Computed values

Al2SbBi (R3m)
functional: HSE06 hybrid DFT
calculated E_g: 1.08 eV

LiBaAs (#187), +1.2% (0001) biaxial strain
functional: HSE06 hybrid DFT
calculated E_g: 1.22 eV

ZrTaNbN3 (#38), -0.75% axial strain in the [100] direction
functional: DFT (PBEsol)
calculated E_g: 0.00 eV

zincblende beryllium selenide (#216), +1.5% shear, axes [110] and [001]
functional: DFT (PBEsol)
calculated E_g: 2.39 eV
lab value: unstrained BeSe (adamantine, F-43m): band gap = 4.3 eV (300 K)